Computed values

| crystal | symmetry | system | theory | remark | result |
|---|---|---|---|---|---|
| Br–Pt pair (neutral atoms, isolated) | - | lowest electronic state found, head-on collision, by centre-of-mass energy | scalar-relativistic Hartree-Fock | not checked against measurements | closest-approach distance at 300 eV 0.938 Å; closest-approach distance at 1000 eV 0.694 Å; closest-approach distance at 3000 eV 0.511 Å |
| amorphous In-Ga-Zn oxide (In:Ga:Zn = 3:1:1) | - | Ga atom (bonded to 4 O; 2.58 Å from the defect) at interstitial H (charge -1; as H on metal; nearest metals In at 1.8 Å, In at 2.2 Å, Ga at 2.6 Å, In at 2.8 Å and In at 3.4 Å) | r²SCAN | not checked against measurements; a learned potential made the glass; usually not the lowest form at this charge; includes a lasting rearrangement of the glass; without the cell's charged background, about 0.2 eV higher per unit of positive charge; with the core hole its sign may differ | initial-state ΔBE(Ga 1s) vs. the Ga mean in the defect-free film 0.08 eV; change in the atom's initial-state Ga 1s binding energy on introducing the defect -0.24 eV |
| InGaZnO4 in a low-density amorphous state at 4.75 g/cm³ | - | In atom (with a share of the trapped electrons; neighbours O at 2.11, 2.13 and 2.21 Å; nearest metal Zn at 2.53 Å; 1.99 Å from the defect) at an O vacancy (charge 0; the missing O was bonded to 1 In and 2 Zn; nearest metals In at 2.0 Å, Zn at 2.2 Å, Zn at 2.6 Å, Ga at 3.1 Å and Ga at 3.3 Å) | r2SCAN ΔSCF | not checked against measurements; a learned potential made the glass; includes a lasting rearrangement of the glass | indium 3d core-level binding energy minus its mean value in the film without defects -0.30 eV |
| S on the Sc sublattice at the Σ5 (310)[001] symmetric tilt GB of Cu3Au-type Al3Sc | - | one solute atom per 1.06 nm² | r²SCAN | not checked against measurements; the solute relaxes over 1 Å off that site | energy of the solute at its most stable segregation site minus that on a substitutional site in bulk Al3Sc -1.74 eV |
| Zr-doped antipolar orthorhombic HfO2 (Pbca, 25% cation substitution, dopants filling neighboring cation planes one after another, planes normal to the polar-phase b axis) | - | stress-free, Hf24Zr8O64 cell | LDA | not checked against measurements | energy difference from the polar Pca2_1 phase, E − E(Pca2_1) -17.2 meV per formula unit |
| missing O atom near the interface of amorphous Al2O3 with amorphous InGaZnO4 | - | 2.0 Å into the amorphous Al2O3 from interface 2 | r²SCAN | one site in one model; one charge is only metastable; the same calculation in HSE06 missed its lab check | ε(+1/0) − E_VBM, a-InGaZnO4 2.06 eV |
| P63mc ZnO containing 2.6×10²¹ cm⁻³ of Sb_Zn substitutional defects (6.25% of Zn sites) | - | periodic array of neutral dopants, at the undoped r2SCAN lattice, site symmetry 1, no spin-orbit coupling | r²SCAN | not checked against measurements; another form is close in energy, and other methods may prefer it | calculated in-gap impurity band centroid above the valence band edge 0.21 eV; calculated E_min − E_VBM for the impurity band in the gap 0.02 eV; calculated highest energy of the in-gap dopant band relative to the VB edge 0.40 eV; in-gap impurity band filling 100 %; Sb character of the in-gap impurity band 20 %; percentage of the dopant-induced band in the gap residing on the atoms next to antimony 54 % |
| Sc at the Σ3 (111)[1-10] STGB of Mo (bcc) | - | substituting for Mo, 1.45 solute atoms per nm² | LAK + Landauer transport | the same calculation in r2SCAN missed its lab check on pure metals' clean boundaries; may not be converged | excess specific resistance relative to the clean boundary -0.001 fΩ m²; resistance-area product 0.806 fΩ m²; average probability of electron reflection 48.4 %; Landauer conductance divided by cross-sectional area 0.5998 ×10¹⁵ S/m² |
| bare W(110) surface | - | surface W atom (bonded to H and 10 W, and to Si of the adsorbate; 0.1 Å above the adsorbate-free surface's top heavy atom; one of 3 alike) beside reacted SiH4 (split into SiH3 (on W) and H (on W)), coverage 0.88 per nm² | PBEsol ΔSCF on r2SCAN+rVV10 geometries | its lab check passed, but had no case like this; other products may be lower | W 4f7/2 binding energy (referenced to the Fermi level, calibrated to one measured line) 31.12 eV; XPS chemical shift of W 4f7/2 from the substrate component -0.27 eV |
| gas-phase dissociative attachment (e + NbF4(NCO) → NCO + NbF4⁻) | - | - | ωB97M-V//ωB97X-D3(BJ) | not checked against measurements; far from the other functionals | thermodynamic energy threshold E_thr at 0 K 2.08 eV |
| anatase cell of 16 TiO2 units with scandium replacing 1 of the titanium atoms and 1 H in the interstices | - | lowest arrangement found, stress-free, space group Pm | r2SCAN+rVV10 | not checked against measurements | average bond length at the Ti sites 1.944 Å; shortest Ti bond length 1.847 Å; effective CN of Ti atoms 5.9; largest deviation of Ti from its ideal lattice site 0.11 Å; average bond length at the Sc sites 2.063 Å; shortest Sc bond length 2.006 Å |
| glassy In2O3 | - | In atom (bonded to 6 O; 3.78 Å from the defect) at an O vacancy holding two H (charge +2; as one H on metal and a hydroxyl; the missing O was bonded to 4 In; nearest metals In at 2.0 Å, In at 2.1 Å, In at 2.7 Å, In at 2.8 Å and In at 3.8 Å) | r²SCAN | such values missed their lab check, which had only other elements; a learned potential made the glass | quadrupole coupling constant C_Q of ¹¹⁵In 155 MHz; asymmetry parameter η of the electric field gradient tensor 0.14 |
| hexagonal GaN | - | Ir interstitial, net spin 1 μB at charge 0 and 0 μB at charge -1 | HSE | such barriers missed their lab check, and real ones can be far lower | electron capture barrier Eb (classical, CCD, initial charge state q = 0) 0.00 eV; Marcus electron-capture barrier, q = 0 0.00 eV; activation barrier for capture of a hole at charge -1, Marcus model 1.72 eV |
| aluminum-doped ZrO2, antipolar orthorhombic phase (Pbca), 6.25% of cation sites doped, 1.56% of oxygen sites vacant as compensation | - | clamped to the polar phase's (111) plane at -3% biaxial strain, in its own lowest orientation, one quasi-random Zr30Al2O63 cell | r2SCAN+rVV10 | - | crystal volume per cation-sublattice site 32.45 Å³; mean in-plane stress (tensile positive) -9.6 GPa |
| B-doped wurtzite Al0.75Sc0.25N with B on 8.33% of cation sites | - | stress-free, one quasi-random Al32Sc12B4N48 cell, uniform polarization reversal through the layered hexagonal structure | LDA | the same calculation in r2SCAN+rVV10 missed its lab check; real films switch at far lower fields | intrinsic coercive field for forward switching, from the steepest slope of the energy path 18.0 MV/cm; Ec (intrinsic, max. path slope, backward) 20.6 MV/cm |
| Ar–Ta pair (neutral atoms, isolated) | - | lowest electronic state found, relative to the separate atoms | scalar-relativistic LDA | not checked against measurements | interaction energy at a separation of 0.3 Å 7609.7 eV; interaction energy at a separation of 0.35 Å 5077.7 eV; interaction energy at a separation of 0.4 Å 3504.3 eV; interaction energy at a separation of 0.45 Å 2459.3 eV; interaction energy at a separation of 0.5 Å 1758.8 eV; interaction energy at a separation of 0.6 Å 964.3 eV |
| monoclinic HfO2 | P21/c | Nb on Hf's site next to a vacancy of O, on the O site with 3 Hf neighbours at a mean 2.08 Å, net spin 1 μB at charge +2 and 0 μB at charge +1 | DD-r2SCAN | a lower electronic state was found; such barriers missed their lab check, and real ones can be far lower | electron capture barrier Eb (classical, CCD, initial charge state q = +2) 0.59 eV; Marcus electron-capture barrier, q = +2 0.53 eV |
| a-In-Ga-O (cation ratio In:Ga = 3:1) | - | O atom (bonded to 4 In at 2.09 to 2.39 Å), defect-free, quenched sample 1 | LAK on r2SCAN geometries | such values missed their lab check; a learned potential made the glass | ¹⁷O NMR quadrupolar coupling parameter C_Q 2.88 MHz |
| adsorbed CH3 on Al/Rh-terminated RhAl(110) | - | - | optB88-vdW//rev-vdW-DF2 | the same calculation in rev-vdW-DF2 missed its lab check on binding energies | free energy of adsorption with harmonic vibrational contributions at 200 °C and 10 Pa -0.61 eV; free energy of adsorption with harmonic vibrational contributions at 300 °C and 10 Pa -0.37 eV; free energy of adsorption with harmonic vibrational contributions at 400 °C and 10 Pa -0.13 eV |
| reactant complex (RC) of the protolysis SiHCl3(g) + (CH3)2NNH2(g) → SiHCl2NHN(CH3)2(g) + HCl(g) | - | singlet | PW6B95-D3(BJ)//ωB97X-D3(BJ) | not checked against measurements | 298 K enthalpy referenced to the isolated reactants -25.7 kJ mol⁻¹ |
| bare Cu(111) | - | (dimethylamino)trimethylsilane adsorbed, 0.88 nm² cell | RPBE//r2SCAN+rVV10 | not checked against measurements | energy of molecular adsorption, with negative values meaning bound 0.76 eV |
| [Ni(H2O)6]²⁺ + C3H3N2⁻ = [Ni(C3H4N2)(OH)(H2O)4]⁺ + H2O (aqueous) | - | ligand, in any protonation state: imidazole | PBE0-D3(BJ)/SMD//B3LYP-D4 with no outer waters | the same calculation in ωB97M-V/SMD missed its lab check; the method's mean absolute error on like measurements is 8.8 log units | log K for binding at 25 °C 11.3 |
| gaseous La(NH2) | - | name: amidolanthanum | binary-encounter-Bethe (BEB) theory on Hartree-Fock orbitals with an ωB97M-V threshold | not checked against measurements; its ionization threshold is unsure; Hartree-Fock's electronic state may differ from DFT's | total electron impact ionisation cross-section at 50 eV 11.0 Å²; total electron impact ionisation cross-section at 70 eV 10.5 Å²; total electron impact ionisation cross-section at 100 eV 9.44 Å²; total electron impact ionisation cross-section at 200 eV 6.86 Å²; total electron impact ionisation cross-section at 500 eV 3.81 Å²; total electron impact ionisation cross-section at 1000 eV 2.26 Å² |
| N diffusion into the Si-terminated TaSi2(10-12) surface | - | 1.0 N atoms/nm², from its most stable site on the surface to that up to 2.15 Å deep | rev-vdW-DF2 + harmonic transition-state theory | not checked against measurements | log₁₀(k/s⁻¹) at 200 °C -10.3; log₁₀(k/s⁻¹) at 300 °C -6.2; log₁₀(k/s⁻¹) at 400 °C -3.3 |